DFT results

With PBEsol+D3, we obtain for LuFCl2 in C2/c a calculated minimum direct band gap of 4.841 eV.